Calculated properties

HSE06 + spin-orbit coupling predicts that Cd0.0625Mg0.9375Se/AlAs0.125P0.25Sb0.625 on a (110) Cd0.0625Mg0.9375Se substrate has a valence band offset E_v(Cd0.0625Mg0.9375Se) − E_v(AlAs0.125P0.25Sb0.625) of -2.04 eV, a theoretical bandgap of Cd0.0625Mg0.9375Se of 3.33 eV and a theoretical bandgap of AlAs0.125P0.25Sb0.625 of 1.42 eV.

r2SCAN+rVV10 predicts that Pt5Se4 (001) on TiN (100) has a work of interfacial separation of 1.33 J m⁻², a shortest nearest-neighbor distance across the interface of 2.52 Å and a contact potential difference of 2.46 eV.

r2SCAN meta-GGA predicts that tetragonal Zn8Pd4Li (I4/mmm, No. 139) (remark: the crystal is unstable) has a −ΔE for reaction with Mg(s) of 0.72 eV per Mg atom.

r2SCAN+rVV10 gives Ba3MgNb2O9 (0001) on Ta3N5 (110) a work of interfacial separation of 1.50 J m⁻², a shortest nearest-neighbor distance across the interface of 2.05 Å and a potential step due to the interface dipole of -3.11 eV.

r2SCAN+rVV10 with HSE06 band edges gives Pa-3 MgSe2(100) on Fm-3m NaBr(100) a valence band offset E_v(MgSe2) − E_v(NaBr) of 1.91 eV and a conduction band offset E_c(MgSe2) − E_c(NaBr) of -0.761 eV.

r2SCAN+rVV10 with HSE06 band edges predicts that KNdTe2 (0001) on rhombohedral Al2O3 (0001) (remark: 4f levels left out) has a valence band offset E_v(KNdTe2) − E_v(Al2O3) of 3.03 eV and a conduction band offset E_c(KNdTe2) − E_c(Al2O3) of -3.58 eV.

r2SCAN+rVV10 with HSE06 band edges gives MgGeAs2 (001) on NiCl2 (0001) a valence band offset E_v(MgGeAs2) − E_v(NiCl2) of 2.41 eV and a conduction band offset E_c(MgGeAs2) − E_c(NiCl2) of -0.307 eV.

r2SCAN+rVV10 predicts that YMg (100) on TiC (100) has a work of interfacial separation of 2.22 J m⁻², a shortest nearest-neighbor distance across the interface of 2.39 Å and a contact potential difference of -1.61 eV.

r2SCAN+rVV10 with HSE06 band edges predicts that Ni(111) on LaAlO3(10−10) (rhombohedral perovskite structure) has an n-SBH of 2.05 eV.

r2SCAN+rVV10 gives TiW (111) [bcc (111)] on Pd (110), fit 4 a work of interfacial separation of 6.16 J m⁻², a shortest nearest-neighbor distance across the interface of 2.45 Å and a contact potential difference of -1.51 eV.

r2SCAN+rVV10 gives TiO (201) on cubic CdS (110) (remark: this method failed a lab check: work of separation) a work of interfacial separation of 1.76 J m⁻².

r2SCAN+rVV10 gives Mg (0001) on bcc W (100), fit 4 a work of interfacial separation of 3.18 J m⁻², a shortest nearest-neighbor distance across the interface of 2.74 Å and a contact potential difference of -0.353 eV.

r2SCAN+rVV10 predicts that Li (100) on MgAu (100), fit 4 has a work of interfacial separation of 2.32 J m⁻², a shortest nearest-neighbor distance across the interface of 2.57 Å and a contact potential difference of -1.71 eV.

r2SCAN meta-GGA predicts that hexagonal NiCo3 (P63/mmc, No. 194) has a density of 9.22 g/cc, an E_hull (compound itself excluded from the hull) of -9 meV/atom, a cohesive energy of 4.73 eV atom⁻¹ and an electronic density of states at the Fermi level N(E_F) of 0.50 per eV per atom.

r2SCAN+rVV10 predicts that TaSi2 (10-10) on trigonal SiO2 (01-11), fit 2 (remark: this method failed a lab check: work of separation) has a work of interfacial separation of 1.70 J m⁻².

r2SCAN+rVV10 gives Pm-3m SrZrO3(110) on Pca21 HfO2(110) a work of interfacial separation of 2.34 J m⁻², a shortest nearest-neighbor distance across the interface of 1.97 Å and a potential step due to the interface dipole of 0.242 eV.

r2SCAN+rVV10 with HSE06 band edges predicts that Sr2SnS4 (100) on TiNiSn (110) has a valence band offset E_v(Sr2SnS4) − E_v(TiNiSn) of -2.09 eV and a conduction band offset E_c(Sr2SnS4) − E_c(TiNiSn) of 0.896 eV.

r2SCAN meta-GGA predicts that Pd/CdZnTe2 (001) has an interface energy of 0.0377 J m⁻².

r2SCAN+rVV10 gives C2/c Bi2Se3O10(100) on Fm-3m GeTe(111) a work of interfacial separation of 0.249 J m⁻², a shortest nearest-neighbor distance across the interface of 2.71 Å and a potential step due to the interface dipole of 0.263 eV.

r2SCAN+rVV10 predicts that 1L GaTe contacted by RhTe2 has an unrelaxed separation energy per unit area of 0.285 J m⁻², an interlayer distance of 3.47 Å, a work function Φ of the contact of 5.19 eV and a vacuum level shift on adding the 2D layer of -0.658 eV.

r2SCAN+rVV10 with HSE06 band edges predicts that a vertical MoSi2N4/PtS2 heterostructure of monolayers has a conduction band offset E_c(MoSi2N4) − E_c(PtS2) of 0.690 eV.

r2SCAN with HSE06 band edges gives Cu/ZnSe (001) (remark: this method failed a lab check: a barrier's change between two contacts on one III–V crystal; this method failed a lab check: a barrier's change between two nitrides or other such compounds on Si or Ge) an n-SBH of 0.941 eV and a p-SBH of 1.35 eV. As measured, Cu on ZnSe has a Schottky barrier for electrons of 1.1 eV (300 K, n-type; average where reported values spread).

r2SCAN+rVV10 gives Ta4AlC3 (0001) on SrO (100) (remark: this method failed a lab check: work of separation) a work of interfacial separation of 0.973 J m⁻².

r2SCAN+rVV10 with HSE06 band edges gives Pnma LaFeO3(100) on Pnma LaScO3(100) a valence band offset E_v(LaFeO3) − E_v(LaScO3) of 0.756 eV and a conduction band offset E_c(LaFeO3) − E_c(LaScO3) of -1.42 eV.